Calculated properties

FeP₃O₉ [P1̄] by r2SCAN+U → field gradient Vzz (Fe) -5.80 ×10²¹ V/m², field gradient's asymmetry (Fe) 0.71
Cu₃RhF₉ [Cc] by r2SCAN+U → field gradient Vzz (Rh) -8.14 ×10²¹ V/m², field gradient's asymmetry (Rh) 0.66
Sr₆SbS₄ [Cmcm] by r2SCAN+rVV10 → field gradient Vzz (Sb) -15.8 ×10²¹ V/m², field gradient's asymmetry (Sb) 0.60, quadrupole coupling size (Sb) 207 MHz, highest NQR line (Sb) 58.5 MHz
Co₂NiAl₄ [R3̄m] by DFT-r2SCAN → field gradient Vzz (Co) -0.27 ×10²¹ V/m², field gradient's asymmetry (Co) 0.00, quadrupole coupling size (Co) 2.77 MHz, highest NQR line (Co) 0.594 MHz, field gradient Vzz (Ni) 0.48 ×10²¹ V/m², field gradient's asymmetry (Ni) 0.00
SnGe₂Te₂Se [Cmc2₁] by r2SCAN+rVV10 → field gradient Vzz (Sn) -11.5 ×10²¹ V/m², field gradient's asymmetry (Sn) 0.90, field gradient Vzz (Ge) -5.31 ×10²¹ V/m², field gradient's asymmetry (Ge) 0.53, quadrupole coupling size (Ge) 25.2 MHz, highest NQR line (Ge) 4.10 MHz
Sn2NbCl8 [C2/m] by r2SCAN+rVV10 → field gradient Vzz (Sn) -8.24 ×10²¹ V/m², field gradient's asymmetry (Sn) 0.32, field gradient Vzz (Nb) 6.27 ×10²¹ V/m², field gradient's asymmetry (Nb) 0.34, quadrupole coupling size (Nb) 48.5 MHz, highest NQR line (Nb) 8.01 MHz
SrCd₃Br₈ [R3̄m] by r2SCAN+rVV10 → field gradient Vzz (Sr) 1.92 ×10²¹ V/m², field gradient's asymmetry (Sr) 0.00, quadrupole coupling size (Sr) 14.2 MHz, highest NQR line (Sr) 2.36 MHz, field gradient Vzz (Cd) 2.32 ×10²¹ V/m², field gradient's asymmetry (Cd) 0.82
NiInGa₄ [P2₁/m] by DFT-r2SCAN → field gradient Vzz (Ni) -1.38 ×10²¹ V/m², field gradient's asymmetry (Ni) 0.53, quadrupole coupling size (Ni) 5.41 MHz, highest NQR line (Ni) 2.83 MHz, field gradient Vzz (In) -11.3 ×10²¹ V/m², field gradient's asymmetry (In) 0.95
Mg₃NiGa₃Ge₂ [P6̄2m] by DFT-r2SCAN → field gradient Vzz (Mg) -0.54 ×10²¹ V/m², field gradient's asymmetry (Mg) 0.27, quadrupole coupling size (Mg) 2.62 MHz, highest NQR line (Mg) 0.775 MHz, field gradient Vzz (Ni) 3.72 ×10²¹ V/m², field gradient's asymmetry (Ni) 0.00
cubic Sr₂NiWO₆ by r2SCAN+U → field gradient Vzz (Sr) 0.00 ×10²¹ V/m², field gradient Vzz (Ni) 0.007 ×10²¹ V/m², field gradient's asymmetry (Ni) 0.00, quadrupole coupling size (Ni) 0.027 MHz, highest NQR line (Ni) 0.013 MHz, field gradient Vzz (W) -0.119 ×10²¹ V/m²
C₈H₅NOS₂ [Pna2₁] by r2SCAN+rVV10 → field gradient Vzz (O) -12.5 ×10²¹ V/m², field gradient's asymmetry (O) 0.28, quadrupole coupling size (O) 7.72 MHz, highest NQR line (O) 2.28 MHz, field gradient Vzz (N) -8.97 ×10²¹ V/m², field gradient's asymmetry (N) 0.22
RbAgPS₃ [C2/m] by r2SCAN+rVV10 → field gradient Vzz (P) -1.40 ×10²¹ V/m², field gradient's asymmetry (P) 0.48
Cu₂Zn₈Ga [C2/m] by DFT-r2SCAN → field gradient Vzz (Cu) 2.51 ×10²¹ V/m², field gradient's asymmetry (Cu) 0.07, quadrupole coupling size (Cu) 13.4 MHz, highest NQR line (Cu) 6.68 MHz, field gradient Vzz (Ga) 8.54 ×10²¹ V/m², field gradient's asymmetry (Ga) 0.51
Zr₂RhAu [P4/mmm] by DFT-r2SCAN → field gradient Vzz (Zr) -0.76 ×10²¹ V/m², field gradient's asymmetry (Zr) 0.00, quadrupole coupling size (Zr) 3.22 MHz, highest NQR line (Zr) 0.967 MHz, field gradient Vzz (Rh) 1.64 ×10²¹ V/m², field gradient's asymmetry (Rh) 0.00
RaCrS₂ [P4/nmm] by r2SCAN+rVV10 → field gradient Vzz (Ra) 9.89 ×10²¹ V/m², field gradient's asymmetry (Ra) 0.00, field gradient Vzz (Cr) -4.19 ×10²¹ V/m², field gradient's asymmetry (Cr) 0.00, quadrupole coupling size (Cr) 15.2 MHz, highest NQR line (Cr) 7.60 MHz
NiRhPt₂ [I4/mmm] by DFT-r2SCAN → field gradient Vzz (Ni) -1.69 ×10²¹ V/m², field gradient's asymmetry (Ni) 0.00, quadrupole coupling size (Ni) 6.61 MHz, highest NQR line (Ni) 3.31 MHz, field gradient Vzz (Rh) -1.76 ×10²¹ V/m², field gradient's asymmetry (Rh) 0.00
Ca₂MnAsO₆ [P2₁/m] by r2SCAN+U → field gradient Vzz (Mn) 1.36 ×10²¹ V/m², field gradient's asymmetry (Mn) 0.96, quadrupole coupling size (Mn) 10.8 MHz, highest NQR line (Mn) 2.88 MHz, field gradient Vzz (As) -10.8 ×10²¹ V/m², field gradient's asymmetry (As) 0.95
ScSeS [P2₁] by DFT-r2SCAN → field gradient Vzz (S) 0.74 ×10²¹ V/m², field gradient's asymmetry (S) 0.55, quadrupole coupling size (S) 1.24 MHz, highest NQR line (S) 0.653 MHz
Zr4Ru2Rh [R-3m] by DFT-r2SCAN → field gradient Vzz (Ru) -0.58 ×10²¹ V/m², field gradient's asymmetry (Ru) 0.00, quadrupole coupling size (Ru) 6.45 MHz, highest NQR line (Ru) 1.93 MHz, field gradient Vzz (Rh) -1.93 ×10²¹ V/m², field gradient's asymmetry (Rh) 0.00
C5H8BrCuF2NO2 [P21/m] by r2SCAN+rVV10 → field gradient Vzz (Br) 77.3 ×10²¹ V/m², field gradient's asymmetry (Br) 0.07, quadrupole coupling size (Br) 577 MHz, highest NQR line (Br) 289 MHz
Ag₂NiTi₂Se₆ [P3̄1m] by DFT-r2SCAN → field gradient Vzz (Ti) -0.38 ×10²¹ V/m², field gradient's asymmetry (Ti) 0.00, quadrupole coupling size (Ti) 2.24 MHz, highest NQR line (Ti) 0.480 MHz, field gradient Vzz (Se) 7.49 ×10²¹ V/m², field gradient's asymmetry (Se) 0.98
In2VO5 [Pna21] by r2SCAN+U → field gradient Vzz (V) 5.46 ×10²¹ V/m², field gradient's asymmetry (V) 0.44, quadrupole coupling size (V) 6.87 MHz, highest NQR line (V) 1.44 MHz
C₃H₃AgN₂O₃S [P2₁/c] by r2SCAN+rVV10 → field gradient Vzz (S) -0.72 ×10²¹ V/m², field gradient's asymmetry (S) 0.86, quadrupole coupling size (S) 1.22 MHz, highest NQR line (S) 0.679 MHz
CaPdAlSi2 [I-4m2] by DFT-r2SCAN → field gradient Vzz (Si) 1.24 ×10²¹ V/m², field gradient's asymmetry (Si) 0.42